Simulation summary

According to LDA, W3TaS4Se4 [P3m1] has an electronic DOS in a window of about ±0.4 eV centered on the Fermi energy of 0.189 states/eV per atom.
According to GGA-PBEsol, HfSn3Se8 [P-4m2] has an electronic DOS in a window of about ±0.4 eV centered on the Fermi energy of 0.263 states/eV per atom.
According to optB86b-vdW, Ge2Sn5C5 [P3m1] (under 1 GPa) has an electronic DOS in a window of about ±0.4 eV centered on the Fermi energy of 0.276 states/eV per atom.
According to PBE+D3(BJ), GaSn11 [Cm] has an electronic DOS in a window of about ±0.4 eV centered on the Fermi energy of 0.458 states/eV per atom.
At the GGA-PBEsol level, MnFe2Ni9 [P4/mmm] (under biaxial strain of -1% in the (001) plane) shows an electronic DOS in a window of about ±0.4 eV centered on the Fermi energy of 0.851 states/eV per atom, a spin polarization near E_F of -33.31 %, a maximum atom-resolved spin moment of 3.188 μB, an elastic strain energy of 1.871 meV/atom and a mean in-plane normal stress in the tension-positive convention of -2.925 GPa.
At the LDA level, Sb4NI [P3m1] (remark: doubtful) shows an electronic DOS in a window of about ±0.4 eV centered on the Fermi energy of 0.397 states/eV per atom.
At the GGA-PBE level, Mg10TlIn [C2] shows an electronic DOS in a window of about ±0.4 eV centered on the Fermi energy of 0.404 states/eV per atom.
According to optB88-vdW, ordered TiS1.4Se0.6 [P3m1] has an electronic DOS in a window of about ±0.4 eV centered on the Fermi energy of 0.252 states/eV per atom.
At the GGA-PBEsol level, LaMn2Li3 [P6/mmm] (-2.4% strain applied along the [1-100] axis) shows an electronic DOS in a window of about ±0.4 eV centered on the Fermi energy of 0.788 states/eV per atom, a maximum atom-resolved spin moment of 3.316 μB, an elastic strain energy of 1.778 meV/atom and a uniaxial stress (+ tensile, − compressive) of -1.249 GPa.
At the GGA-PBEsol level, Hf2CN [C2/m] (-3% strain applied along the [100] axis) shows an electronic DOS in a window of about ±0.4 eV centered on the Fermi energy of 0.202 states/eV per atom, an elastic strain energy of 15.50 meV/atom and a uniaxial stress (+ tensile, − compressive) of -13.48 GPa.
According to r²SCAN, Si8GeCSn6 [Cm] has an electronic DOS in a window of about ±0.4 eV centered on the Fermi energy of 0.179 states/eV per atom.
At the GGA-PBE level, RuCo2NiSi8 [P2/m] (under biaxial strain of +1% in the (001) plane) (remark: doubtful: the average over energy may be far from the value at the Fermi level itself, and can even change the other way) shows an electronic DOS in a window of about ±0.4 eV centered on the Fermi energy of 0.346 states/eV per atom.
At the LDA level, Co9S8 [Fm-3m] (+1.5% biaxial strain in the (110) plane) shows an electronic DOS in a window of about ±0.4 eV centered on the Fermi energy of 0.440 states/eV per atom.
According to PW91, Hf4Co7Ge6 [Im-3m] has an electronic DOS in a window of about ±0.4 eV centered on the Fermi energy of 0.481 states/eV per atom.
At the r²SCAN level, CoNi3Si8 [Pmmm] (under 5 GPa) (remark: doubtful) shows an electronic DOS in a window of about ±0.4 eV centered on the Fermi energy of 0.140 states/eV per atom.
At the r²SCAN level, Suzuki-type Li6CoCl8 (under biaxial strain of -0.8% in the (111) plane) (remark: doubtful: the average over energy may be far from the value at the Fermi level itself, and can even change the other way) shows an electronic DOS in a window of about ±0.4 eV centered on the Fermi energy of 0.256 states/eV per atom and a spin polarization near E_F of -99.73 %.
According to GGA-PBE, ordered Hf0.5Ti0.5VO4 [P2] (under biaxial strain of +1.6% in the (001) plane) has an electronic DOS in a window of about ±0.4 eV centered on the Fermi energy of 0.370 states/eV per atom, a spin polarization near E_F of 98.07 %, a maximum atom-resolved spin moment of 1.065 μB and a mean in-plane normal stress in the tension-positive convention of 3.838 GPa.
At the RPBE level, LuSbAs [C2] (+1.5% strain applied along the [010] axis) shows an electronic DOS in a window of about ±0.4 eV centered on the Fermi energy of 0.282 states/eV per atom.
According to GGA-PBE, ordered Hf0.75Ti0.25W2 [R3m] (-1.6% strain applied along the [0001] axis) has an electronic DOS in a window of about ±0.4 eV centered on the Fermi energy of 0.473 states/eV per atom, an elastic strain energy of 4.152 meV/atom and a uniaxial stress (+ tensile, − compressive) of -4.406 GPa.
According to GGA-PBE, fcc Cu has an electronic DOS in a window of about ±0.4 eV centered on the Fermi energy of 0.318 states/eV per atom and a highest phonon frequency at q = 0 for the cell used in the calculation of 238.2 cm^-1.
At the LDA level, Ni3B [Pnma] shows an electronic DOS in a window of about ±0.4 eV centered on the Fermi energy of 0.828 states/eV per atom.
At the GGA-PBEsol level, ZrTiSi4 [C2/m] shows an electronic DOS in a window of about ±0.4 eV centered on the Fermi energy of 0.271 states/eV per atom.
According to RPBE, Al3O4 [Imma] (under 1.5 GPa) has an electronic DOS in a window of about ±0.4 eV centered on the Fermi energy of 0.177 states/eV per atom.
At the PBE+D3(BJ) level, TiW2NbS8 [P3m1] (under biaxial strain of +2% in the (0001) plane) shows an electronic DOS in a window of about ±0.4 eV centered on the Fermi energy of 0.314 states/eV per atom, an elastic strain energy of 10.79 meV/atom and a mean in-plane normal stress in the tension-positive convention of 4.897 GPa.